Simulation summary

## FeF₃(011̄2) at its fivefold site, reaction Fe(acac)* + F* + Sn(acac)2(g) → Fe(acac)2* + SnF(acac)(g) at a top Fe atom (originally bonded to 5 F), simulation cell with a 1.33 nm² cross-section parallel to the surface
RPBE//r2SCAN+rVV10 results
remark: not checked against measurements; a state may be metastable; crowded by its periodic images
ΔE of ligand uptake: 1.31 eV